Calculated properties

Formula	Symmetry	Case	Method	Remark	Result
rutile titania	No. 136	palladium on the titanium site (Pd_Ti), charge -2, spin 1, about D2h symmetry, nucleus: Ti with 6 O at 1.86 to 2.00 Å, 3.57 Å from the atom with the most spin, mean of 4 alike	r2SCAN on HSE06 geometries	hardly checked against measurements for such a metal; much of the isotropic part may be the PAW potential's error; the orbital term is left out, and may be large; in a test radical the isotropic part was over 25% off the all-electron value	isotropic ⁴⁷Ti hyperfine coupling a 0.56 MHz
a-InGaZnO4 model prepared by cooling at 3 K/ps	-	O atom (bonded to 3 Ga; 3.29 Å from the defect) at an O vacancy with one H 3.6 Å away (charge -1; as H on metal; the missing O was bonded to 2 In and 1 Zn; the metals nearest to the vacant site are Zn at 1.4 Å, Ga at 1.5 Å, In at 2.4 Å, Zn at 2.9 Å and Zn at 3.5 Å)	LAK on r2SCAN geometries	such values missed their lab check; a learned potential made the glass; metals trap two of the electrons, and in HSE06 such forms are almost never as stable as charge +1	quadrupole coupling C_Q of ¹⁷O 4.66 MHz
amorphous indium-gallium oxide (1:2 In:Ga)	-	O atom (bonded to 2 In and 1 Ga; 3.66 Å from the defect) at an O vacancy with one H 3.6 Å away (charge -1; as H on metal; the missing O was bonded to 1 In and 2 Ga; the metals nearest to the vacant site are In at 1.5 Å, Ga at 1.7 Å, In at 2.5 Å, Ga at 3.0 Å and Ga at 3.3 Å)	r2SCAN meta-GGA	such values missed their lab check; a learned potential made the glass; metals trap two of the electrons, and in HSE06 such forms are almost never as stable as charge +1	quadrupole coupling C_Q of ¹⁷O 4.99 MHz; field-gradient asymmetry η 0.59
gas-phase oxidative addition NbHCp2 + HCl → NbH2Cp2Cl	-	-	r2SCAN-D4//ωB97X-D3(BJ)	the same calculation in ωB97M-V missed its lab check on transition metals' reaction enthalpies; the path may end in a higher isomer of the product	reaction enthalpy at 298 K -162.4 kJ/mol
antipolar Pbca ZrO2 co-doped with 6.25% Sc on the cation sublattice and 3.12% Cl on the anion sublattice	-	unstressed, disorder represented by a single Zr30Sc2O62Cl2 quasirandom cell	HSE06 on r2SCAN+rVV10 geometries	not checked against measurements	energy relative to the polar Pca21 phase -10.9 meV per formula unit
the aqueous conversion of [Ce(C6H6O7)(H2O)5]²⁺ (square antiprismatic, singlet, ligand bound by 1 alcohol O and 2 carboxyl O, protonated at carboxyl O ×2) to [Ce(C6H6O7)(H2O)6]²⁺ (capped square antiprismatic, singlet, ligand bound by 1 alcohol O and 2 carboxyl O, protonated at carboxyl O ×2)	-	balanced by liquid water; ligand, in any protonation state: citrate	ωB97M-V/SMD//B3LYP-D4 with 12 explicit outer waters and a learned potential's vibrations	not checked against measurements; unsure by about 10 kJ/mol	standard Gibbs energy change at 25 °C 31.0 kJ/mol
diamond(100)-(2×1), with one H on each dimer atom, after adsorbing 1.0 O per nm²	-	reaction O(g) → O(surface), 1.01 nm² surface cell	r2SCAN+rVV10	this method missed its lab check on metals; a rebuilt layer, which a real surface needn't reach	mean reaction energy (from zero up to this coverage) -4.59 eV
bare, unpassivated (10-10) GaN	-	surface Ga atom (bonded to 3 N, and to O of the adsorbate; level with the adsorbate-free surface's top heavy atom; one of 2 alike) beside reacted RuO4 (split into O3Ru (on Ga and N) and O (on Ga)), coverage 1.01 × 10¹⁴ cm⁻²	r2SCAN ΔSCF on r2SCAN+rVV10 geometries	its lab check passed, but had no case like this; its calibration, in a metal, may not carry over; other products may be lower	core-level Ga 2p3/2 binding energy (from the vacuum level of the adsorbate-free surface, calibrated to one measured line) 1121.77 eV
Ni_P in free-standing monolayer phosphorene	-	-	HSE06 hybrid DFT	such sites, shapes and spins missed their lab check	distance from the Ni atom to its nearest neighbour, P (charge -1) 2.25 Å; Bader charge of the Ni atom (charge -1) 0.45 e
TiN(001)/m-HfO2(010)/TiN(001) stack	-	O atom (bonded to 1 Al at 1.84 Å and 2 Hf at 2.07 to 2.19 Å; bonded to the added Al; 2.2 Å into the monoclinic HfO2(010) from the electrode's outer plane) at Al on Ti's site (0.4 Å outside the electrode's outer plane) in a stack	r2SCAN ΔSCF	atoms' shifts narrowly missed their lab check; one small model of the interface; the stack has a lower, rebuilt form	core-level O 1s binding-energy shift (relative to the same atom without the defect) 0.39 eV
amorphous Al2O3 with 7.2 OH groups/nm²	-	C atom (in C12H31MoN4; bonded to 3 H and C; one of 6 alike) of reacted Mo(NtBu)2(NMe2)2 (turned into C12H31MoN4 (with H from the slab, on O)), coverage 0.45 × 10¹⁴ cm⁻²	HSE06 ΔSCF on r2SCAN+rVV10 geometries	not checked against measurements; one small patch, and a learned potential made the glass; the surface is metastable, as it has a lower form; other products may be lower	core-level C 1s binding-energy shift (relative to C bonded to 3 H and C in gaseous Mo(NtBu)2(NMe2)2) 0.53 eV
C substituting for O, with H added, near the a-HfO2/a-InGa3Zn2O8 interface	-	d_int = 6.8 Å (in a-InGa3Zn2O8, from interface #2)	r2SCAN meta-GGA	one site in one model; one charge is only metastable; the glass itself may hold the carrier; the passivant doesn't stay bonded at the defect; includes a wider rearrangement of the stack; an unsure charge correction; its depth differs with its charge; the same calculation in HSE06 missed its lab check	transition level above valence band of amorphous InGa3Zn2O8 (+7/+5) 1.97 eV
pristine (110) face of NiAl	-	ordered monolayer of the alkyne C6H10 (R-C≡CH → RCC* + ½ H2, R = butyl), grafting density 4.33 molecules/nm², 1 per simulation cell	BEEF-vdW on rev-vdW-DF2 geometries	not checked against measurements	reaction energy per molecule (from the uncoated surface and the gas, negative if favourable) -1.05 eV; work function of the uncoated surface 4.93 eV
polar orthorhombic (Pca21) ZrO2 with La on 6.25% of the cation sites and Mo on 3.12% of the cation sites	-	unstressed, disorder represented by a single Zr29La2MoO64 quasirandom cell	r2SCAN+rVV10	-	mean bond length of Mo 1.927 Å
ferroelectric Pca2_1 Hf0.5Zr0.5O2(001) film sandwiched between W(110) electrodes under short-circuit conditions	-	8 cation planes thick, ordered alloy, bcc W strained to fit the film, abrupt single-domain model, polarization counted from cubic fluorite, with Mo in place of all the outermost cations and 1 O added for each outermost cation at its top interface, polarized toward the top interface	r2SCAN+rVV10	not checked against measurements	shift of the top interface's electron barrier from the stoichiometric interface's 0.18 eV
zinc-blende Si0.5Ge0.5	No. 216	nickel on the silicon site (Ni_Si), an ordered alloy, charge -2, spin 1, about C3v symmetry, nucleus: Si with 4 Ge at 2.40 to 2.41 Å, 3.87 Å from the atom with the most spin, mean of 6 alike	HSE06 hybrid DFT	-	net spin on the atom (in its Voronoi cell) 0.028 electrons; net s spin on the atom (in its PAW sphere) 0.003 electrons; net p spin on the atom (in its PAW sphere) 0.006 electrons; net d spin on the atom (in its PAW sphere) 0.002 electrons
NH2/NH-terminated β-Si3N4(0001) (6.0 and 6.0 nm⁻², respectively)	-	reaction N-H* + N-Ti(NMe2)3* → (N)2Ti(NMe2)2* + HNMe2 (later ligand exchange; following N-H* + Ti(NMe2)4 → N-Ti(NMe2)3* + HNMe2; the grafted Ti is bonded to one NH of the surface), 1.50 nm² supercell	rev-vdW-DF2//r2SCAN+rVV10	not checked against measurements; may be largely strain	reaction energy (to the separated products) 0.57 eV; reaction energy (to the adsorbed products, before desorption) 0.20 eV; desorption energy of the gaseous product 0.37 eV
an S vacancy with added 2 H near the interface of amorphous HfO2 on monolayer MoS2	-	1.5 Å into the monolayer MoS2 from interface 1	HSE06+D3(BJ)	one site in one model; the passivant doesn't stay bonded at the defect; a broken-symmetry spin state; its depth differs with its charge	net spin moment (charge state +1) 1 μB; largest Hirshfeld spin of one atom, on Mo (charge state +1) 0.63 μB
Q³ α-cristobalite SiO2(101) surface (4.9 SiOH nm⁻²)	-	band of the rock of CH3 bonded to Si (the 3rd highest in wavenumber of 3 such; one mode per cell) at the reacting site before the step O-SiMe3* + GaMe3 → O-GaMe2* + SiMe4 (earlier: SiMe3(NMe2) binds at O-H and loses NMe2 as HNMe2), cell area 1.6 nm²	rev-vdW-DF2	not checked against measurements; less sure, as it couples to atoms that were held	infrared intensity (per cell, field normal to the surface) 0.0 km/mol
germanium (100) surface (2×1) whose dimers each carry one hydrogen atom and one OH group, with all the groups on the same side of the row	-	C atom (in C6H18N3Ti; bonded to 3 H and N; one of 6 alike) of the adsorbed product of the step O-H* + Ti(NMe2)4 → O-Ti(NMe2)3* + HNMe2, coverage 0.78 × 10¹⁴ cm⁻²	r2SCAN on r2SCAN+rVV10 geometries	the product may have lower forms	Bader charge of C (ground state) 0.36 e; Bader charge of C (with the core hole, counting its charge) -0.77 e; adsorbate's gain of Bader electrons with the core hole (which overstates the charge transfer) 0.11; range of the initial-state C 1s shifts over the like atoms (highest less lowest) 0.37 eV
CH2CH2CO(ads) → CHCH2CO(ads) + H(ads) on the Ir(100) surface	-	-	harmonic transition-state theory on RPBE//rev-vdW-DF2	-	log10 of the forward rate constant in s⁻¹ (200 °C) 11.3; log10 of the forward rate constant in s⁻¹ (300 °C) 11.7; log10 of the forward rate constant in s⁻¹ (400 °C) 12.1; log10 of the backward rate constant in s⁻¹ (300 °C, per site at unit coverages) 7.8
elementary step Al(CH3)2Cl* → Al(CH3)2* + Cl* on the Al termination of Al3Ti(110) at 6.4 nm⁻² I precoverage	-	surface cell area 1.4 nm²	harmonic transition-state theory on RPBE//rev-vdW-DF2	the layer has a lower arrangement that the search missed; the saddle has no imaginary mode on a rigid slab; the surface itself rearranges; counts from the reactant's rearranged layer; the top may be too high, as its layer is in a higher form than the reactant's; may be too fast, as any rise to the separated fragments isn't counted	log10 of the reaction probability per collision from the gas (300 °C, if the layer doesn't block it) -19.3
magnesia	-	gallium on the magnesium site adjacent to nitrogen on the oxygen site (Ga_Mg–N_O), lowest-energy configuration for each charge state	DD-r2SCAN	not checked against measurements	lowest principal value of the elastic dipole (positive if it expands the crystal) (charge 0) 0.7 eV; middle principal value of the elastic dipole (positive if it expands the crystal) (charge 0) 2.6 eV; highest principal value of the elastic dipole (positive if it expands the crystal) (charge 0) 2.6 eV
aluminum nitride	-	nitrogen self-interstitial (N_i), spin magnetic moments of 1 and 0 μB in charge states 0 and -1, respectively	r2SCAN meta-GGA	this method missed its lab check	transition level above valence band (0/-1) 2.13 eV; transition level below conduction band (0/-1) 2.77 eV